Simulation summary

Q: What does rVV10 give for VS2 (R-3m)?
A: The magnetic moment is 0.2 μ_B/atom.

Q: What does r2SCAN give for V4WRu (Cmmm) (-2% biaxial strain in the (001) plane) (remark: without LO-TO splitting)?
A: The highest-frequency Γ mode without LO–TO splitting is 355 1/cm.

Q: What does PBEsol give for Cd2InN (R-3m)?
A: The compression modulus is 66 GPa.

Task: estimate the PET-MAD-S 1.6 (machine-learned potential) result for Nb2WMo (#99).
Answer: compression modulus 154 GPa

Q: What does LDA give for Zr2TaNbO8F2 (#3)?
A: The calculated E_gap is 3.2 eV.

Q: What does PBEsol give for Heusler ScCu2In (biaxial ε∥ = +2%, (001) plane)?
A: The min. optical phonon freq. at Γ (imag. as negative) is 110.2 1/cm.

Task: estimate the EAM (force field) result for Au6MgAl (#225).
Answer: min. optical phonon freq. at Γ (imag. as negative) 36.88 1/cm

Task: estimate the Stillinger-Weber (force field) result for CdHg4S5 (#82).
Answer: volume per atom 25 Å3/atom